Formula, Space group, Case, Theory, Remark, Result
monoclinic ZrO2, P21/c, "H on O's site, threefold O site, charge +1, no free-carrier scattering, 1e20 defects/cm³, axes a < b < c", HSE06 (partly with r2SCAN force constants) + T-matrix and Boltzmann transport, the same calculation in r2SCAN missed its lab check on dopants that give free carriers; the defect's scattering is probably a little low; the host's anharmonic force constants fit less well than usual, "κ_ph (∥ b, T = 300 K) 11.0 W/(m K)"
zinc-blende GaAs, F-43m, "interstitial Zn, charge +1, 1 unpaired electron, no free-carrier scattering", r2SCAN + T-matrix and Boltzmann transport, this method missed its lab check on dopants that give free carriers; the defect's scattering is probably a little low; leaves out scattering by the defect's spin or reorientation, lattice contribution to the thermal conductivity at 300 K with 1 × 10¹⁷ defects per cm³ 42.5 W/(m K); κ_L at 300 K with 1 × 10¹⁸ defects/cm³ 42.0 W/(m K); lattice thermal conductivity at 300 K for a defect concentration of 1 × 10¹⁹ cm⁻³ 38.3 W/(m K); lattice thermal conductivity at 300 K for a defect concentration of 1 × 10²⁰ cm⁻³ 25.1 W/(m K); lattice thermal conductivity at 300 K for a defect concentration of 1 × 10²¹ cm⁻³ 10.7 W/(m K)
zinc-blende GaP, F-43m, "Cr on Ga's site, charge -1, 4 unpaired electrons, no free-carrier scattering, 1e20 defects/cm³", r2SCAN + T-matrix and Boltzmann transport, "this method missed its lab check on dopants that give free carriers; the defect's scattering is probably a little low; leaves out scattering by the defect's spin or reorientation; rough, as its electronic state depends on the k-points", lattice thermal conductivity κ_L at 300 K including only the force-constant perturbation of the defect 22.5 W/(m K)
2H-AlN, -, "Ir_Al defect, 1 × 10^20 defects per cm^3, each with charge -1 and 3 unpaired electrons, no scattering by free carriers, mean over crystal directions", r2SCAN + T-matrix and Boltzmann transport, this method missed its lab check on dopants that give free carriers; the defect's scattering is probably a little low; leaves out scattering by the defect's spin or reorientation, lattice thermal conductivity κ_L at 300 K including only the force-constant perturbation of the defect 162 W/(m K)
alpha-Ge, -, "Co_i defect, defect charge +1, spin moment 2 μ_B, concentration 1·10²⁰ cm⁻³, neglecting scattering by free electrons and holes", HSE06 (partly with r2SCAN force constants) + T-matrix and Boltzmann transport, the same calculation in r2SCAN missed its lab check on dopants that give free carriers; leaves out scattering by the defect's spin or reorientation, "κ_L (300 K, boundary MFP 20 nm) 7.77 W/(m K); κ_L (300 K, boundary MFP 100 nm) 16.6 W/(m K); κ_L (300 K, boundary MFP 1000 nm) 30.2 W/(m K)"
wurtzite ZnO, "P6_3mc, hexagonal", "B_O defect, charge state +3, off-site B (interstitial–vacancy-like), free-carrier scattering neglected, defect concentration 1×10²⁰ cm⁻³, directionally averaged", r2SCAN + T-matrix and Boltzmann transport, this method missed its lab check on dopants that give free carriers; the defect's scattering is probably a little low, lattice thermal conductivity κ_L at 300 K including only the force-constant perturbation of the defect 18.3 W/(m K)
zinc-blende AlSb, -, "O_Sb defect, q = +1, O relaxed off-site, no electron–phonon scattering, defect density 1e20 cm⁻³", PBEsol (partly with r2SCAN force constants) + T-matrix and Boltzmann transport, the same calculation in r2SCAN missed its lab check on dopants that give free carriers; the defect's scattering is probably a little low, lattice thermal conductivity κ_L at 300 K including only the force-constant perturbation of the defect 10.4 W/(m K)
wurtzite BeO, -, "C_Be defect, charge state -2, off-site C (interstitial–vacancy-like), free-carrier scattering neglected, defect concentration 1×10²⁰ cm⁻³, directionally averaged", HSE06 (partly with r2SCAN force constants) + T-matrix and Boltzmann transport, the same calculation in r2SCAN missed its lab check on dopants that give free carriers; the defect's scattering is probably a little low, lattice thermal conductivity κ_L at 300 K including only the force-constant perturbation of the defect 129 W/(m K)
cubic BAs, "F-43m, cubic", "Mo_B defect, 1 × 10²⁰ cm⁻³ neutral defects, each with 1 unpaired spin", HSE06 (partly with r2SCAN force constants) + T-matrix and Boltzmann transport, "the same calculation in r2SCAN missed its lab check; leaves out scattering by the defect's spin or reorientation; rough, as its electronic state depends on the k-points", phonon thermal conductivity at 300 K with the defect's mass mismatch but unchanged force constants 185 W/(m K); lattice thermal conductivity κ_L at 300 K including only the force-constant perturbation of the defect 149 W/(m K)
zinc-blende BP, "F-43m, cubic", "Al_i defect, q = +2, S = 1/2, no scattering by free electrons or holes", r2SCAN + T-matrix and Boltzmann transport, this method missed its lab check on dopants that give free carriers; leaves out scattering by the defect's spin or reorientation; the force constants are rough; sensitive to a small gap between the defect's levels, lattice contribution to the thermal conductivity at 300 K with 1 × 10¹⁷ defects per cm³ 472 W/(m K); κ_L at 300 K with 1 × 10¹⁸ defects/cm³ 462 W/(m K); lattice thermal conductivity at 300 K for a defect concentration of 1 × 10¹⁹ cm⁻³ 394 W/(m K); lattice thermal conductivity at 300 K for a defect concentration of 1 × 10²⁰ cm⁻³ 220 W/(m K); lattice thermal conductivity at 300 K for a defect concentration of 1 × 10²¹ cm⁻³ 89.8 W/(m K)
beta-Si3N4, P63/m, "Ir on Si's site, charge +1, no free-carrier scattering, 1e20 defects/cm³, averaged over directions", PBEsol (partly with r2SCAN force constants) + T-matrix and Boltzmann transport, the same calculation in r2SCAN missed its lab check on dopants that give free carriers; the defect's scattering is probably a little low; this method makes the pure crystal's conductivity far too high, "κ_L (300 K, boundary MFP 20 nm) 15.2 W/(m K); κ_L (300 K, boundary MFP 100 nm) 24.9 W/(m K); κ_L (300 K, boundary MFP 1000 nm) 33.0 W/(m K)"
rutile SnO2, P42/mnm, "Mn on Sn's site, neutral, 3 unpaired electrons, 1e20 defects/cm³, averaged over directions", r2SCAN + T-matrix and Boltzmann transport, this method missed its lab check; leaves out scattering by the defect's spin or reorientation, "κ_L (300 K, boundary MFP 20 nm) 10.9 W/(m K); κ_L (300 K, boundary MFP 100 nm) 20.4 W/(m K); κ_L (300 K, boundary MFP 1000 nm) 32.3 W/(m K)"
cubic diamond (C), -, "Na_i defect, defects of charge -1, ignoring scattering from mobile carriers", PBEsol (partly with r2SCAN force constants) + T-matrix and Boltzmann transport, "the same calculation in r2SCAN missed its lab check on dopants that give free carriers; rough, as it's largely extrapolated to long waves; from a small supercell, whose images affect the defect strongly", lattice thermal conductivity at 300 K for a defect concentration of 1 × 10²¹ cm⁻³ 166 W/(m K)
monoclinic HfO2, "P2_1/c, monoclinic", "Fe_Hf defect, 1 × 10^20 defects per cm^3, each with charge -2 and 4 unpaired electrons, no scattering by free carriers, mean over crystal directions", r2SCAN + T-matrix and Boltzmann transport, this method missed its lab check on dopants that give free carriers; the defect's scattering is probably a little low; leaves out scattering by the defect's spin or reorientation; the host's anharmonic force constants fit less well than usual, "κ_L (300 K, boundary MFP 20 nm) 4.85 W/(m K); κ_L (300 K, boundary MFP 100 nm) 7.28 W/(m K); κ_L (300 K, boundary MFP 1000 nm) 9.98 W/(m K)"
zinc-blende Ge0.5Si0.5, -, "S_Ge defect, ordered structure, neutral charge state", HSE06 (partly with r2SCAN force constants) + T-matrix and Boltzmann transport, "the same calculation in r2SCAN missed its lab check; rough, as it's largely extrapolated to long waves; rough, as its electronic state depends on the k-points; the real, disordered material conducts heat much less well; rough, as a distortion around the defect is nearly unstable; the force constants are rough", lattice thermal conductivity at 300 K for a defect concentration of 1 × 10²¹ cm⁻³ 6.30 W/(m K)
sapphire (Al2O3), -, "Co_i defect, 1 × 10^20 defects per cm^3, each with charge +1 and 2 unpaired electrons, no scattering by free carriers, mean over crystal directions", r2SCAN + T-matrix and Boltzmann transport, this method missed its lab check on dopants that give free carriers; the defect's scattering is probably a little low; leaves out scattering by the defect's spin or reorientation, "κ_L (300 K, boundary MFP 20 nm) 10.8 W/(m K); κ_L (300 K, boundary MFP 100 nm) 16.9 W/(m K); κ_L (300 K, boundary MFP 1000 nm) 24.8 W/(m K)"